When ZrNiSi2 (Pmn2_1, #31) is calculated with PBE, the maximum first-shell Si–neighbour separation r_max is 2.964 Å.
We ran PBE on ordered Sn0.4Ge0.3Si0.3 (Imm2, #44) and found that its maximum first-shell Si–neighbour separation r_max is 2.625 Å.